Simulation summary

- InGaZnO4 in P2/m, Ag on Ga's site, Ga and Zn ordered in rows, charge -1, spin 1/2, about Cs symmetry, nucleus: Ag with 5 O at 2.09 to 2.23 Å, part of the defect and with the most spin: r2SCAN on HSE06 geometries (remark: transition-metal guests' couplings missed their lab check; the orbital term is left out, and may be large) isotropic hyperfine coupling constant of ¹⁰⁷Ag 74.6 MHz, (A_∥ − A_iso)/2 for ¹⁰⁷Ag -31.9 MHz
- c-silicon, substitutional Ag (AgSi), charge 0, spin 1/2, about Cs symmetry, nucleus: Ag with 4 Si at 2.45 to 2.48 Å, part of the defect, 2.47 Å from the atom with the most spin: PBEsol on HSE06 geometries (remark: transition-metal guests' couplings missed their lab check; not the lowest state that a search found; not HSE06's ground state; may be spin-contaminated; sensitive to the k-mesh; rough, as it's sensitive to the k-mesh) isotropic hyperfine coupling constant of ¹⁰⁷Ag 6.89 MHz, (A_∥ − A_iso)/2 for ¹⁰⁷Ag 23.4 MHz